Computed values

With r²SCAN, we obtain for BaSrPt$_{2}$Pb$_{6}$ (space group Amm2) (constrained to the BaSrPt$_{2}$Sn$_{6}$ lattice) an average nearest-neighbour interatomic distance of 2.837 Å and a mean distance between the Pb site and its first-shell neighbors of 2.681 Å.
Calculations on CdHgOTe (space group P$\bar{4}$) (+1.5% (001) biaxial strain, out-of-plane dimension fixed) with r²SCAN yield an average nearest-neighbour interatomic distance of 2.413 Å, a minimum distance from Cd to its nearest neighbors of 2.219 Å and a d$_{max}$ from Cd to its first coordination shell of 2.251 Å.
With HSE06+D3, we obtain for C$_{2}$H$_{7}$N$_{3}$O$_{2}$ (space group P$\bar{1}$) (+2.4% (010) biaxial strain, out-of-plane dimension fixed) an average nearest-neighbour interatomic distance of 1.126 Å, a minimum distance from C to its nearest neighbors of 1.089 Å and a d$_{max}$ from C to its first coordination shell of 1.096 Å.
With r²SCAN, we obtain for MgZnSn$_{2}$P$_{4}$O$_{16}$ (space group C2/m) (+3% (001) biaxial strain, out-of-plane dimension fixed) an average nearest-neighbour interatomic distance of 1.610 Å, a minimum distance from O to its nearest neighbors of 1.490 Å and a d$_{max}$ from O to its first coordination shell of 1.577 Å.
With HSE06, we obtain for Mg$_{4}$ZnSSe$_{4}$ (space group P1) (uniaxially strained by -3% along [001], zero transverse strain) an average nearest-neighbour interatomic distance of 2.445 Å, a minimum distance from S to its nearest neighbors of 2.354 Å and a d$_{max}$ from S to its first coordination shell of 2.444 Å.
Calculations on CdHgZn2Te4 (space group Cm) (+1% biaxial strain in the (001) plane, other dimensions held) with r²SCAN yield an average nearest-neighbour interatomic distance of 2.713 Å, a minimum distance from Cd to its nearest neighbors of 2.814 Å and a d$_{max}$ from Cd to its first coordination shell of 2.848 Å.
Calculations on RuAgCo (space group Pmm2) (constrained to the RuIrCo lattice) with r²SCAN yield an average nearest-neighbour interatomic distance of 2.564 Å and an Ag-site bond length averaged over the 12 nearest neighbours of 2.657 Å.
With r²SCAN, we obtain for Ca$_{4}$WSnO$_{8}$ (space group P4/mmm) (constrained to the Sr$_{4}$WSnO$_{8}$ lattice) an average nearest-neighbour interatomic distance of 2.128 Å and a mean distance between the Ca site and its first-shell neighbors of 2.323 Å.
Calculations on PbGeSeO$_{6}$ (space group P312) (constrained to the PbGeTeO$_{6}$ lattice) with r²SCAN yield an average nearest-neighbour interatomic distance of 1.939 Å and a Se-site bond length averaged over the 6 nearest neighbours of 1.844 Å.
Calculations on RaIrNiSe6 (space group P-6m2) with r²SCAN yield an average nearest-neighbour interatomic distance of 2.549 Å and a Ni-site bond length averaged over the 6 nearest neighbours of 2.398 Å.
With HSE06, we obtain for magnesium tetraboride (space group Pnma) (+3.6% (001) biaxial strain, out-of-plane dimension fixed) an average nearest-neighbour interatomic distance of 1.882 Å, a minimum distance from Mg to its nearest neighbors of 2.399 Å and a d$_{max}$ from Mg to its first coordination shell of 2.503 Å.
Calculations on Hg$_{4}$SSe$_{2}$Te (space group P$\bar{4}$m2) (constrained to the Cd$_{4}$SSe$_{2}$Te lattice) with GGA-PBEsol yield an average nearest-neighbour interatomic distance of 2.628 Å and a Hg-site bond length averaged over the 4 nearest neighbours of 2.654 Å.
With r²SCAN, we obtain for InAl3SbAs3 (space group P3m1) (on the lattice of GaAl3SbAs3) an average nearest-neighbour interatomic distance of 2.469 Å and an In-site bond length averaged over the 4 nearest neighbours of 2.566 Å.
With r²SCAN, we obtain for Zr$_{3}$Au$_{3}$Zn$_{3}$Al$_{2}$Ga (space group P$\bar{1}$) (constrained to the Ti$_{3}$Au$_{3}$Zn$_{3}$Al$_{2}$Ga lattice) an average nearest-neighbour interatomic distance of 2.755 Å and a Zr-site bond length averaged over the 12 nearest neighbours of 2.806 Å.
Calculations on Sn4As3P (space group Pm-3m) with GGA-PBEsol (remark: doubtful) yield an average nearest-neighbour interatomic distance of 2.834 Å.
Calculations on HfTiZr$_{2}$Se$_{8}$ (space group C2) (constrained to the HfTiZr$_{2}$S$_{8}$ lattice) with r²SCAN+D3(BJ) yield an average nearest-neighbour interatomic distance of 2.577 Å and a Se-site bond length averaged over the 3 nearest neighbours of 2.609 Å.